formula & system & functional & density of states within about 0.2 eV of the Fermi level [states/eV per atom] \\
\hline
Ca₃La₄ & (101) thin film, ≈11-Å-thick layer, film plane {771} in the underlying cubic frame, outermost Ca exchanged for Li & PBEsol & 1.442 \\